MgMoN2 (P63/mmc)
functional: r2SCAN shifted to the HSE06 gap
calculated E_onset − E_g: 1.15 eV
E_onset (direct absorption, α = 10/μm): 2.85 eV
direct absorption coefficient at 589 nm: 0.00 per μm
ideal PCE at 0.5 μm absorber thickness (direct transitions only): 6.3 %

ReNClF5 (P21/m)
functional: r2SCAN+rVV10 shifted to the HSE06 gap
calculated E_onset − E_g: 0.11 eV
E_onset (direct absorption, α = 10/μm): 4.68 eV
direct absorption coefficient at 589 nm: 0.00 per μm
ideal PCE at 0.5 μm absorber thickness (direct transitions only): 1.9 %

Ho4TiO4Se4 (C2/m)
functional: r2SCAN shifted to the HSE06 gap
remark: 4f levels left out
calculated E_onset − E_g: 0.12 eV
E_onset (direct absorption, α = 10/μm): 1.47 eV
direct absorption coefficient at 589 nm: 5.7 per μm
ideal PCE at 0.5 μm absorber thickness (direct transitions only): 28.4 %

FrDyTe4 (P4/nbm)
functional: r2SCAN+rVV10 shifted to the HSE06 gap
remark: 4f levels left out
calculated E_onset − E_g: 1.25 eV
E_onset (direct absorption, α = 10/μm): 2.02 eV
direct absorption coefficient at 589 nm: 11 per μm
ideal PCE at 0.5 μm absorber thickness (direct transitions only): 5.7 %

RbRhIO6 (P312)
functional: r2SCAN shifted to the HSE06 gap
calculated E_onset − E_g: 0.05 eV
E_onset (direct absorption, α = 10/μm): 2.13 eV
direct absorption coefficient at 589 nm: 7.0 per μm
ideal PCE at 0.5 μm absorber thickness (direct transitions only): 21.2 %

Nd4V5Si4O22 (P-1)
functional: r2SCAN+U shifted to the HSE06 gap
remark: 4f levels left out
calculated E_onset − E_g: 0.00 eV
E_onset (direct absorption, α = 10/μm): 1.31 eV
direct absorption coefficient at 589 nm: 12 per μm
ideal PCE at 0.5 μm absorber thickness (direct transitions only): 32.1 %

AgF2 (Pbcn)
functional: r2SCAN+rVV10 shifted to the HSE06 gap
calculated E_onset − E_g: 0.01 eV
E_onset (direct absorption, α = 10/μm): 2.66 eV
direct absorption coefficient at 589 nm: 0.00 per μm
ideal PCE at 0.5 μm absorber thickness (direct transitions only): 10.4 %

SrPuCl4 (C2/c)
functional: r2SCAN+rVV10 shifted to the HSE06 gap
calculated E_onset − E_g: 0.19 eV
E_onset (direct absorption, α = 10/μm): 2.71 eV
direct absorption coefficient at 589 nm: 0.40 per μm
ideal PCE at 0.5 μm absorber thickness (direct transitions only): 17.2 %

AgGeTeO6 (C2/c)
functional: r2SCAN shifted to the HSE06 gap
calculated E_onset − E_g: 0.09 eV
E_onset (direct absorption, α = 10/μm): 2.25 eV
direct absorption coefficient at 589 nm: 0.00 per μm
ideal PCE at 0.5 μm absorber thickness (direct transitions only): 18.4 %

SrLaTiO4 (Aem2)
functional: r2SCAN+U shifted to the HSE06 gap
calculated E_onset − E_g: 0.40 eV
E_onset (direct absorption, α = 10/μm): 1.91 eV
direct absorption coefficient at 589 nm: 28 per μm
ideal PCE at 0.5 μm absorber thickness (direct transitions only): 19.7 %

NiCo4VS8 (R3m)
functional: r2SCAN shifted to the HSE06 gap
calculated E_onset − E_g: 0.20 eV
E_onset (direct absorption, α = 10/μm): 0.92 eV
direct absorption coefficient at 589 nm: 49 per μm
ideal PCE at 0.5 μm absorber thickness (direct transitions only): 14.6 %

C4H2Cl2N2S (P21/c)
functional: r2SCAN+rVV10 shifted to the HSE06 gap
calculated E_onset − E_g: 0.09 eV
E_onset (direct absorption, α = 10/μm): 3.47 eV
direct absorption coefficient at 589 nm: 0.00 per μm
ideal PCE at 0.5 μm absorber thickness (direct transitions only): 1.4 %